Crystal	Case	Method	Remark	Activation barrier from the separately adsorbed reactants [eV]
CH3N(CH2)CH3* + O* -> CH3N(CH2)CH2* + OH* on Mo (110)	-	r2SCAN+rVV10//rev-vdW-DF2	the same calculation in rev-vdW-DF2 missed its lab check	1.35
reaction of adsorbed cyclo[CH(O)CH2CH2CHCHCH2CH2CH] with adsorbed O to adsorbed cyclo[CCH2CH2CHCH(O)CH2CH2CH] and OH on Ir(211)	-	r2SCAN+rVV10//rev-vdW-DF2	the same calculation in rev-vdW-DF2 missed its lab check; a lower path, on which other bonds change too, may exist	1.91
reaction Ru(Me-amd)* + H* → Ru* + HMe-amd* on Ru(0001)	HMe-amd: N,N'-dimethylacetamidine, Me-amd: N,N'-dimethylacetamidinate	rev-vdW-DF2	this method missed its lab check; the saddle is only one stage's, and another may be higher; DFT didn't follow the whole path	1.26
reaction of Rh(acac)3* with O* on Rh(211) to give Rh(CH3C(O)CHC(CH2)O)(acac)2* and OH*	acac: acetylacetonate	rev-vdW-DF2	this method missed its lab check	1.08